Simulation summary

According to r²SCAN+rVV10, a film of monoclinic HfSe3 (001) on tetragonal CdZnTe2 (100) [zincblende (110)] has a work of separation of 0.24 J m⁻², a minimum atom–atom distance between film and substrate of 3.78 Å and an interface dipole barrier of -0.08 eV.